- As in Si(001) under −4% strain exposed to H at Δμ_H = −0.215 eV: r2SCAN surface free energy γs 0.504 J/m2, critical Δμ for surface clearing -1.02 eV, surface stress (mean) 1.07 N/m, distance in chemical potential to a phase boundary 0.11 eV, segregation energy E_seg -0.898 eV